crystal & system & functional & remark & ΔΦB,n (> 0 when the effective work function increases) [eV] \\
\hline
extra H atom at an interstitial site in an amorphous Ta2O5 stack between TiN(001) electrodes, O-enriched by 5.2 per nm² & in the electrode, 3.3 Å from interface 1, 8.6×10¹³ cm⁻² & r2SCAN meta-GGA & one site in one model; only its sign was checked against measurements & 0.01 \\
extra F atom at an interstitial site in an amorphous SiO2 stack between TaN(001) electrodes, O-enriched by 4.0 per nm² & 1.7 Å from the outermost atomic plane of the electrode at interface 1, 8.0×10¹³ cm⁻² & LAK & one site in one model; only its sign was checked against measurements & 0.27 \\
Al on Hf's site in a stack of amorphous HfO2 between TiN(001) electrodes & 3.2 Å from the electrode's outer plane at interface 1, in the amorphous HfO2, at a site bonded to 1 N + 5 O, 8.6×10¹³ per cm² & r2SCAN meta-GGA & one site in one model; the defect moves or rebonds away from this site; includes a wider rearrangement of the stack; only its sign was checked against measurements & 0.22 \\
Sr in place of Al in the a-Al2O3 stack between Mo(110) electrodes, with an added 6.2 O/nm² & 2.4 Å off the electrode's outermost plane at interface 1, site: 5 O, 8.9×10¹³ per cm² & HSE06 hybrid DFT & one site in one model; only its sign was checked against measurements & 0.34 \\
O interstitial in a metal–insulator–metal stack of amorphous Al2O3 with Ru(0001) electrodes & interface 1, 3.6 Å from the electrode's outer plane, in the amorphous Al2O3 film, 10.5×10¹³ /cm² & r2SCAN meta-GGA & one site in one model; the defect moves or rebonds away from this site; includes a wider rearrangement of the stack; only its sign was checked against measurements & -0.30 \\